DFT results

Compound, Functional, Remark, Result
an O vacancy in amorphous Ga-Zn oxide (Ga:Zn = 1:5), r2SCAN, a learned potential made the glass; not checked against measurements; the RPA puts such levels lower in energy, "standard deviation among samples of the (+2/0) adiabatic transition level, each charge's most stable site 0.16 eV"
H interstitial in amorphous In-W-Zn-O (In:W:Zn = 3:1:2), HISS, "a learned potential made the glass; not checked against measurements; single trapped electrons weren't searched, and may be lower in hybrids", "s.d. across samples of the charge transition level (CTL) for +1/-1 (each charge at its own lowest-energy site, hydride-only data for charge -1) 0.16 eV; standard deviation among samples of the (+1/-1) adiabatic transition level, each charge's most stable site 0.35 eV"